Simulation summary

Within r²SCAN, ZrMo2O6 (P2_1/c) is found to have a V/N of 11.5 Å3/atom.